SnGe3 [P-4m2] by DFT (LDA) => formation energy 0.0 eV per atom
Ge4Sn [C2/m] by DFT (LDA) => density of states within about 0.2 eV of the Fermi energy 0.020 states/eV per atom
ordered IrGe0.5Si0.5 [P2_1, no. 4], ε_biax = +0.75% in the (001) plane by DFT-PBE => a 4.882 Å, b lattice parameter 4.873 Å, c lattice constant 4.811 Å, crystal density 14.08 g/cc, ⟨dNN⟩ 2.519 Å, shortest Ge–neighbor distance in the first coordination shell 2.508 Å
PdNiSn2 [Pmc2_1, no. 26] by DFT-PBE => density of states within about 0.2 eV of the Fermi energy 0.302 states/eV per atom
InGa2As3 [Cmc2_1, no. 36] by DFT-PBEsol => crystal density 5.441 g/cc, ⟨dNN⟩ 2.480 Å, a 12.27 Å, b lattice parameter 7.086 Å, c lattice constant 6.727 Å, average As-site bond length (4 nearest neighbors) 2.514 Å
HgGeN2 [P3m1] by DFT-PBE => ⟨vF⟩ 1.701 10⁵ m/s
W8CoNiSi2 [P422, no. 89] by MACE-MPA-0 (machine-learned potential) => wavenumber of the lowest-lying optical phonon at the Brillouin zone centre (negative if imaginary) 58.52 1/cm
BaSrZr2O6 [P4/mmm, no. 123] by DFT (r2SCAN) (remark: doubtful: it includes the strain energy of another functional's geometry) => formation energy -3.6 eV per atom